Formula; Symmetry; Method; Remark; Formation energy per atom [eV per atom]
Y6TaNbO14; C2; MACE-MPA-0+D3(BJ) (machine-learned potential); -; -3.6
Zn4Mg2Se5Te; #8; DFT-LDA; doubtful: it includes the strain energy of another functional's geometry; -0.7
AlV3; #65; DFT-LDA; doubtful: it includes the strain energy of another functional's geometry; -0.1
Zn5Ag4Pd; #123; MACE-MPA-0 (machine-learned potential); -; -0.1
Bi4Se3S5; Cm; rev-vdW-DF2; -; -0.4
Cd3S2Se; C2/c; PET-OMAD-S+D3(BJ) (machine-learned potential); -; -0.6
Mo3Ta2; #166; OFR2; doubtful: it includes the strain energy of another functional's geometry; -0.2
Ti3Zr2Hf2N7; #160; PET-OMat-S (machine-learned potential); -; -1.8
NbTaN2; #164; GGA-PBEsol; -; -1.2
CoPdSb4; #14; MACE-MPA-0 (machine-learned potential); -; -0.2
Sc2BaS3; #164; DFT-LDA; doubtful: it includes the strain energy of another functional's geometry; -2.1
Ni2Co2Ru; #12; SevenNet-l3i5 (machine-learned potential); -; 0.1
GaCuAu4; #65; vdW-DF3-opt2; doubtful: it includes the strain energy of another functional's geometry; -0.1
TiGeSe4; I41/a; PET-MAD-S 1.6 (machine-learned potential); -; -0.5
Ru5TiSi4; #123; GGA-PBEsol; -; -0.7
WMoV4Ti2Si4; #8; HSE06 hybrid DFT; -; -0.3
Sn2Sr6O; #164; r2SCAN meta-GGA; -; -1.1
Li3SbNi2O6; #12; r2SCAN+rVV10; -; -1.8
Ni4PtCo2; #44; MACE-MPA-0 (machine-learned potential); -; 0.0
Ca2Ru4B2Sn3Si; #107; HSE06 hybrid DFT; -; -0.5
Sr6NiPt; P312; DFT-LDA; doubtful: it includes the strain energy of another functional's geometry; -0.2
Ca2AlGaAs2O2; Cm; GGA-PBEsol; -; -1.8
Sc8TaSbS4; Amm2; PET-MAD-S 1.6 (machine-learned potential); -; -1.3
RhIr2VY2; #12; optPBE-vdW; -; -0.8